Calculated properties

| Compound | System | Functional | Remark | Result |
|---|---|---|---|---|
| Ga2O3 with an amorphous structure | Ga atom (bonded to 4 O; 3.67 Å from the defect) at an O vacancy holding one H (charge -1; as H on metal; the missing O was bonded to 3 Ga; nearest metals Ga at 1.5 Å, Ga at 1.8 Å, Ga at 2.2 Å, Ga at 3.3 Å and Ga at 3.4 Å) | HSE06 on r²SCAN geometries | such values missed their lab check; a learned potential made the glass; metals trap two of the electrons | ⁷¹Ga quadrupole coupling C_Q (eQV_zz/h) -13.9 MHz |
| amorphous SiO2 with an areal fluorine density of 4.1 atoms/nm² | etch step (*O)SiF3 + HF(g) + H2O(g) → *OH + H2O(g) + SiF4(g) (HF breaking the last Si-O back bond, with H2O as the proton's relay; once the site has reacted with 2 HF), at the Si that starts bonded to F at 1.56, F at 1.57, F at 1.57 and O at 1.60 Å, whose 1.60 Å bond breaks, 1.45 nm² cell | rev-vdW-DF2//r²SCAN+rVV10 | r2SCAN+rVV10 missed its lab check on barriers; a higher saddle may lie on the way; one patch of a glass that a learned potential made; one site of one small amorphous model; the saddle covers only part of the step; the saddle may be that of another motion; the surface is metastable, as it has a lower form | E_act (adsorbed reactants → TS) 0.87 eV; TS energy relative to isolated reactants -0.24 eV; reverse barrier from the adsorbed products 0.58 eV; maximum energy increase from any state to any later state along the reaction path, counting desorption 1.04 eV |
| Si(001) surface with a 2×1 surface unit cell and Cl termination | reaction SiH4(g) + Cl* → H* + SiH3Cl(g) (exchange with a surface group; the two bonds swap partners) at a surface Ge atom next to Ge, 2.36 nm² cell | r²SCAN+rVV10 | not checked against measurements; a higher saddle may lie on the way; other bonds change too; the saddle covers only a later part of the step; the saddle covers only part of the step | reverse barrier from the adsorbed products 1.39 eV |
| Pca2₁ HfO2 with 6.25% Er on cation sites, compensated by vacancies on 1.56% of O sites | (001) film at 0% biaxial strain, one quasi-random Hf30Er2O63 cell, uniform polarization reversal through the tetragonal structure | r²SCAN+rVV10 | the tetragonal structure is no minimum here, so the path may pass by others | mean anion travel with respect to the cation sublattice 0.538 Å; mean effective charge of an anion over its switching displacement -1.95 e |
| wurtzite GaN with 8.33% Ca and 8.33% Ti on the cation sublattice | (0001) film at +2% biaxial strain, one quasi-random Ga40Ca4Ti4N48 cell, uniform polarization reversal through the layered hexagonal structure | r2SCAN | not checked against measurements | polarisation switching barrier 363.5 meV per formula unit; ΔE(reversed − initial), same dopant site occupancy 9.3 meV per formula unit; switched charge density along c divided by two (Ps) 119.7 μC/cm2 |
| the reaction Ru(Me-amd)2(CO)2* → Ru(Me-amd)(CO)2* + Me-amd* on Ru(10-15) precovered with 5.9 CO per nm² | 1.69 nm² cell, Me-amd: N,N'-dimethylacetamidinate | harmonic transition-state theory on r²SCAN+rVV10//rev-vdW-DF2 | the same calculation in rev-vdW-DF2 missed its lab check on clean surfaces' barriers; any barrier to entering the layer is left out; may be too fast, as any rise to the separated fragments isn't counted | base-10 logarithm of the reaction probability per incident gas molecule at 300 °C, if not blocked by the layer 0.0 |
| aqueous In(OH)2(H2O)-OIn(OH)2(H2O) + OH⁻ reaction (In–O cleavage, In2O3 cluster model) | 3 further explicit waters, etchant at 1 mol/L, hydrolysis | PBE0-D3(BJ)/SMD//B3LYP-D4 | this method missed its lab check; the change with temperature is unreliable; the metal has fewer neighbors than in many solids, so may react far more easily than its film; the metal may hold too few waters; ωB97M-V's barriers on metals are below measured ones; forms with a further bridge, which can be much lower, were left out | log₁₀(k_TST/s⁻¹) per bond (80 °C, [etchant] = 1 M) 10.0 |
| bare iridium (111) substrate | band of the umbrella of CH3 bonded to C (2 modes per cell) at the reacting site after the step ZnEt2 → ZnEt* + Et*, 1.0 nm² cell | PBEsol | such values missed their lab check in r2SCAN+rVV10; the product may have lower forms | intensity-weighted centroid of the harmonic frequencies 1333 cm⁻¹ |